{"compound": "Ti5W4Al", "space_group": "P4/mmm", "method": "EAM (force field)", "remark": "without LO-TO splitting", "highest optical phonon frequency at Γ [cm⁻¹]": 270}